Calculated properties

[r²SCAN] monoclinic Ag2In3Sn2 [C2/m], (110)-oriented surface, 8.4-Å-thick slab (remark: doubtful: the cells may differ in a second way, such as a distortion that only some of them made, so their differences needn't come from the stated change): surface energy γ = 0.4 J/m²